| Compound | System | Functional | Remark | Result |
|---|---|---|---|---|
| clean monoclinic WO₃(001) | ordered monolayer of the amine C8H19N (R-NH2 → RNH2*, R = octyl), 3.69 molecules/nm², 2 per cell | optB88-vdW on rev-vdW-DF2 geometries | this kind of calculation missed its lab check; such changes were mostly too negative | change in work function on coating (the step in the vacuum level, with no band bending) -2.02 eV |
| unmodified molybdenum (110) | ordered monolayer of the phosphonic acid C12H27O3P (R-PO(OH)2 → RPO3* + H2, R = dodecyl), 4.77 molecules/nm², 1 per cell | optB88-vdW on rev-vdW-DF2 geometries | this kind of calculation missed its lab check; such changes were mostly too negative; noisy by about 0.05 eV | change in work function on coating -1.25 eV |
| bare α-Al₂O₃(0001) slab | ordered monolayer of the alcohol C18H38O (R-OH → RO* + H*, R = octadecyl, H* on a surface anion), 5.11 molecules/nm², 1 per cell | rev-vdW-DF2 | this kind of calculation missed its lab check; such changes were mostly too negative | change in work function on coating (the step in the vacuum level, with no band bending) 0.90 eV |
| unmodified copper (111) | ordered monolayer of the alkyne C12H5F17 (R-C≡CH → RCC* + ½ H2, R = 1H,1H,2H,2H-perfluorodecyl), 2.6 molecules/nm², 1 per cell | rev-vdW-DF2 | this kind of calculation missed its lab check; such changes were mostly too negative | change in work function on coating -0.16 eV |
| unmodified gold (111) | ordered monolayer of the phosphonic acid C12H27O3P (R-PO(OH)2 → RPO3* + H2, R = dodecyl), 3.43 molecules/nm², 1 per cell | optB88-vdW on rev-vdW-DF2 geometries | this kind of calculation missed its lab check; such changes were mostly too negative; noisy by about 0.05 eV; without the herringbone reconstruction | change in work function on coating -0.02 eV |
| bare Ru(0001) | ordered monolayer of the thiol C12H10S (R-SH → RS* + ½ H2, R = biphenyl-4-yl), 3.17 molecules per nm², 1 per cell | r2SCAN+rVV10 on rev-vdW-DF2 geometries | this kind of calculation missed its lab check; such changes were mostly too negative | change in work function on coating -1.48 eV |
| unmodified silver (111) | ordered monolayer of the thiol C12H10S (R-SH → RS* + ½ H2, R = biphenyl-4-yl), 3.47 molecules/nm², 1 per cell | r2SCAN+rVV10 on rev-vdW-DF2 geometries | this kind of calculation missed its lab check; without the metal adatoms that real thiolates bind; such changes were mostly too negative | change in work function on coating -0.36 eV |
| bare Co(0001) | ordered monolayer of the alkyne C14H26 (R-C≡CH → RCC* + ½ H2, R = dodecyl), 5.44 molecules per nm², 2 per cell | r2SCAN+rVV10 on rev-vdW-DF2 geometries | this kind of calculation missed its lab check; such changes were mostly too negative | change in work function on coating -1.49 eV |
| bare W(110) | ordered monolayer of the phosphonic acid C8H19O3P (R-PO(OH)2 → RPO3* + H2, R = octyl), 4.04 molecules per nm², 2 per cell | rev-vdW-DF2 | this kind of calculation missed its lab check; such changes were mostly too negative | change in work function on coating -1.68 eV |
| clean monoclinic HfO₂(001) | ordered monolayer of the carboxylic acid C11H5F17O2 (R-COOH → RCOO* + H*, R = 1H,1H,2H,2H-perfluorodecyl, H* on a surface anion), 3.79 molecules/nm², 1 per cell | rev-vdW-DF2 | this kind of calculation missed its lab check; such changes were mostly too negative; includes a rearrangement of the surface | change in work function on coating (the step in the vacuum level, with no band bending) -0.04 eV |
| Si(111) with every atop Si site capped by one H atom | ordered monolayer of the alkene C4H8 (Si-H* + R-CH=CH2 → Si-CH2CH2R*, R = ethyl), 3.91 molecules/nm², 2 per cell | BEEF-vdW on rev-vdW-DF2 geometries | this kind of calculation missed its lab check; such changes were mostly too negative | change in work function on coating (the step in the vacuum level, with no band bending) -0.72 eV |
| clean monoclinic ZrO₂(-111) | ordered monolayer of the thiol C18H38S (R-SH → RS* + H*, R = octadecyl, H* on a surface anion), 2.25 molecules/nm², 1 per cell | BEEF-vdW on rev-vdW-DF2 geometries | this kind of calculation missed its lab check; such changes were mostly too negative | change in work function on coating (the step in the vacuum level, with no band bending) -0.64 eV |
| clean TiN(100) | ordered monolayer of the carboxylic acid C11H5F17O2 (R-COOH → RCOO* + ½ H2, R = 1H,1H,2H,2H-perfluorodecyl), 3.74 molecules/nm², 2 per cell | rev-vdW-DF2 | this kind of calculation missed its lab check; such changes were mostly too negative | change in work function on coating 2.24 eV |
| clean Cu₂O(111) | ordered monolayer of the alcohol C8H18O (R-OH → RO* + H*, R = octyl, H* on a surface anion), 3.23 molecules/nm², 1 per cell | BEEF-vdW on rev-vdW-DF2 geometries | this kind of calculation missed its lab check; such changes were mostly too negative; a non-stoichiometric surface may be more stable; protons moved, so the layer isn't quite the equation's product; includes a rearrangement of the surface | change in work function on coating (the step in the vacuum level, with no band bending) -1.86 eV |